{"compound": "cubic iridium", "space_group": "Fm-3m, cubic", "system": "substitutional-interstitial Mn-C pair (Mn on the Ir site), 4.32 Å pair in a 108-site cell, 1 host atom common to both first shells, C–Ir coordination number 6", "method": "DFT (r2SCAN)", "shortest carbon-iridium distance [Å]": 2.03}